DFT results

Within optB88-vdW//rev-vdW-DF2, CH$_{2}$CHCHC* → CHCHCHC* + H* on Mo(110) (remark: the same calculation in rev-vdW-DF2 missed its lab check) is found to have an intrinsic activation energy of the surface step, from the adsorbed reactant of 0.35 eV.
Within r2SCAN+rVV10//rev-vdW-DF2, the reaction Ti(N(CH3)2)3(NH2)(Cp)* → Ti(N(CH3)2)3(Cp)* + NH2* on N/Ti-terminated TiN(100) (remark: the same calculation in rev-vdW-DF2 missed its lab check) is found to have an intrinsic activation energy of the surface step, from the adsorbed reactant of 1.00 eV.
the reaction Ru(cymene)(chd)* → Ru(cyclo[C(CH(CH3)2)CHCHC(CH2)CHCH])(chd)* + H* on Ru(0001) precovered with 0.6 cymene per nm² (1.59 nm² cell, chd: 1,3-cyclohexadiene, cymene: p-cymene) was studied in optB88-vdW//rev-vdW-DF2 (remark: the same calculation in rev-vdW-DF2 missed its lab check on clean surfaces' barriers), where its intrinsic activation energy of the surface step, from the adsorbed reactant equals 0.49 eV and its E$_{TS}$(covered) − E$_{TS}$(clean), both relative to the gas phase equals 0.31 eV.
Within optB88-vdW//rev-vdW-DF2, BO* → B* + O* on Si-terminated NiSi$_{2}$(111) (remark: the same calculation in rev-vdW-DF2 missed its lab check) is found to have an intrinsic activation energy of the surface step, from the adsorbed reactant of 2.16 eV.
Within RPBE//rev-vdW-DF2, the formation of SiH$_{2}$* and iPr-AMD* from SiH$_{2}$N(C(CH$_{3}$)(NCH(CH$_{3}$)$_{2}$))(CH(CH$_{3}$)$_{2}$)* on δ-Ni$_{2}$Si(100) terminated by nickel (unit cell edges b < a < c) (iPr-amd: N,N'-diisopropylacetamidinate) is found to have an intrinsic activation energy of the surface step, from the adsorbed reactant of 0.51 eV.
Within RPBE//rev-vdW-DF2, the splitting of surface-bound MoO(NH)Cl$_{2}$ into surface-bound MoONCl$_{2}$ and one hydrogen adatom on the (001) face of beta-Mo$_{2}$N terminated by molybdenum and nitrogen is found to have an intrinsic activation energy of the surface step, from the adsorbed reactant of 1.21 eV.
the dissociation of adsorbed HCO into adsorbed CH and O on the Al/Sc-terminated Al$_{3}$Sc(111) surface was studied in RPBE//rev-vdW-DF2, where its intrinsic activation energy of the surface step, from the adsorbed reactant equals 0.29 eV.
cleavage of chlorine from surface-bound SiH$_{2}$Cl, with SiH$_{2}$ and Cl both staying adsorbed, on tetragonal MoSi$_{2}$(112) terminated by silicon was studied in r2SCAN+rVV10//rev-vdW-DF2 (remark: the same calculation in rev-vdW-DF2 missed its lab check; the saddle is mainly another motion than the bond's breaking), where its intrinsic activation energy of the surface step, from the adsorbed reactant equals 0.79 eV.
the reaction CoCp(CO)2* → Co(cyclo[CCHCHCHCH])(CO)2* + H* on Si-terminated CoSi2(111) was studied in optB88-vdW//rev-vdW-DF2 (remark: the same calculation in rev-vdW-DF2 missed its lab check), where its intrinsic activation energy of the surface step, from the adsorbed reactant equals 0.96 eV and its TS energy vs. gas-phase reactant equals -0.36 eV.
Within rev-vdW-DF2, Ta(HI)(NH)* → Ta(NH)* + HI* on TaN(10$\bar{1}$1) (ε phase, N-term.) (remark: this method missed its lab check) is found to have an intrinsic activation energy of the surface step, from the adsorbed reactant of 0.70 eV.
the dissociation of adsorbed CO$_{2}$ into adsorbed CO and O on the Al/Ni-terminated NiAl(110) surface was studied in RPBE//rev-vdW-DF2 (remark: the reactant is unbound in this method, so this means little), where its intrinsic activation energy of the surface step, from the adsorbed reactant equals 0.59 eV.
the reaction RhCl(CO)2* → Rh(CO)2* + Cl* on Rh(111) precovered with 6.0 H per nm² (1.01 nm² cell) was studied in optB88-vdW//rev-vdW-DF2 (remark: the same calculation in rev-vdW-DF2 missed its lab check on clean surfaces' barriers), where its intrinsic activation energy of the surface step, from the adsorbed reactant equals 0.09 eV, its TS energy vs. gas-phase reactant equals -3.25 eV and its E$_{TS}$(covered) − E$_{TS}$(clean), both relative to the gas phase equals 0.05 eV.
the cleavage reaction CH$_{3}$C(C)C(C)CH$_{3}$(a) → 2 CH$_{3}$CC(a) at the Ru/Si-terminated RuSi(110) surface (structure type CsCl) was studied in rev-vdW-DF2 (remark: this method missed its lab check), where its intrinsic activation energy of the surface step, from the adsorbed reactant equals 1.86 eV.
the reaction SiIN(C(CH3)(NCH3))(CH3)* → SiN(C(CH3)(NCH3))(CH3)* + I* on Sc/Si-terminated ScSi(010) (axes c < a < b) was studied in rev-vdW-DF2 (remark: this method missed its lab check; the program warned about an electronic state; the barrier may be far too high, as the path may not begin at the reactant's lowest pose), where its intrinsic activation energy of the surface step, from the adsorbed reactant equals 1.23 eV.
the elementary step CpH* → (Cp)* + H* over W(110) was studied in rev-vdW-DF2 (remark: this method missed its lab check), where its intrinsic activation energy of the surface step, from the adsorbed reactant equals 0.25 eV and its TS energy vs. gas-phase reactant equals -2.35 eV.
cyclo[C(CH$_{2}$CH$_{3}$)(SiCl)CHCHCHCH]* dissociation to (EtCp)* and SiCl* over Si-terminated IrSi(011) (indexed with b < a < c) was studied in rev-vdW-DF2 (remark: this method missed its lab check), where its intrinsic activation energy of the surface step, from the adsorbed reactant equals 0.52 eV.
Within RPBE//rev-vdW-DF2, the reaction TaCp(CO)* → Ta(CO)* + (Cp)* on Al-terminated Al3Ta(110) (remark: only an estimate, as no saddle converged) is found to have an intrinsic activation energy of the surface step, from the adsorbed reactant of 2.53 eV.
Within optB88-vdW//rev-vdW-DF2, the reaction AlH(CH3)2* → Al(CH3)2* + H* on Al-terminated θ-CuAl2(001) precovered with 2.2 acac per nm² (1.83 nm² cell, acac: acetylacetonate) (remark: the same calculation in rev-vdW-DF2 missed its lab check on clean surfaces' barriers; the surface itself rearranges; the layer rearranges into a lower form than its reference; the layer has a lower arrangement that the search missed; counts from the reactant's rearranged layer) is found to have an intrinsic activation energy of the surface step, from the adsorbed reactant of 0.54 eV.
Al(C$_{2}$H$_{5}$)Cl* dissociation into AlCl* and C$_{2}$H$_{5}$* on the Al/Rh-terminated RhAl(110) surface was studied in optB88-vdW//rev-vdW-DF2 (remark: the same calculation in rev-vdW-DF2 missed its lab check), where its intrinsic activation energy of the surface step, from the adsorbed reactant equals 0.57 eV.
HCl* → Cl* + H* on Cu(111) was studied in RPBE//rev-vdW-DF2, where its intrinsic activation energy of the surface step, from the adsorbed reactant equals 0.44 eV and its TS energy vs. gas-phase reactant equals 0.49 eV.
CFO* → CO* + F* on Ir(111) was studied in optB88-vdW//rev-vdW-DF2 (remark: the same calculation in rev-vdW-DF2 missed its lab check), where its intrinsic activation energy of the surface step, from the adsorbed reactant equals 0.24 eV.
Within rev-vdW-DF2, dissociation of adsorbed CHNH into HCN* and H* on Si-terminated Mo$_{5}$Si$_{3}$(110) (remark: this method missed its lab check) is found to have an intrinsic activation energy of the surface step, from the adsorbed reactant of 1.32 eV.
the reaction SiIN(CH3)2* → SiN(CH3)2* + I* on Si-terminated Mo3Si(110) was studied in optB88-vdW//rev-vdW-DF2 (remark: the same calculation in rev-vdW-DF2 missed its lab check), where its intrinsic activation energy of the surface step, from the adsorbed reactant equals 0.24 eV.
Si$_{2}$H$_{6}$* → SiH$_{3}$SiH$_{2}$* + H* on the Si/Ti-terminated C54-TiSi$_{2}$(131) surface (lattice parameters a < b < c) was studied in optB88-vdW//rev-vdW-DF2 (remark: the same calculation in rev-vdW-DF2 missed its lab check), where its intrinsic activation energy of the surface step, from the adsorbed reactant equals 0.04 eV and its TS energy vs. gas-phase reactant equals -1.56 eV.